NbTaK₂O₆ [I4mm]; LDA (VWN) (remark: doubtful: it includes the strain energy of another functional's geometry); mixing energy relative to KNbO₃ and KTaO₃ in the P4mm structure 1.116 meV per atom